1. Gd2IrO5 [P42/m, No. 84]: r²SCAN density 8.73 g/cm³, energy above competing phases 87 meV/atom, cohesive energy 6.29 eV/atom, states at Fermi level 0.07 per eV per atom
2. AgMnFeO4 [P2/c, No. 13]: r2SCAN+U density 5.07 g/cm³
3. FeWO4Cl [P4/nmm]: r2SCAN+U+rVV10 density 4.92 g/cm³, energy above competing phases 53 meV/atom
4. Co2PdS4 [Imma]: GGA-PBEsol density 5.64 g/cm³, energy above competing phases 54 meV/atom, states at Fermi level 0.51 per eV per atom
5. Mg5V3O8 [R-3m, No. 166]: r2SCAN+U density 4.35 g/cm³, energy above competing phases 7 meV/atom
6. HfO(CO3) [P21/c, No. 14], without spin polarization: r2SCAN+rVV10 density 6.25 g/cm³, cohesive energy 6.87 eV/atom
7. CuScAlO4 [P2/c, No. 13]: r²SCAN density 4.42 g/cm³, cohesive energy 6.00 eV/atom
8. Co2VO5 [C2/c, No. 15]: r2SCAN+U density 4.46 g/cm³, energy above competing phases 91 meV/atom
9. In3WO6 [Amm2], no spin: r²SCAN density 6.33 g/cm³, cohesive energy 5.06 eV/atom, states at Fermi level 0.041 per eV per atom
10. MgTiCl4 [P2/c, No. 13]: r2SCAN+rVV10 density 2.67 g/cm³, cohesive energy 4.01 eV/atom
11. Cu2HgRuSe4 [P2/m, No. 10]: r2SCAN+rVV10 density 8.18 g/cm³, energy above competing phases 157 meV/atom, cohesive energy 3.48 eV/atom, states at Fermi level 0.26 per eV per atom
12. AgBSe2 [I-42d, No. 122]: r2SCAN+rVV10 density 6.09 g/cm³, cohesive energy 3.85 eV/atom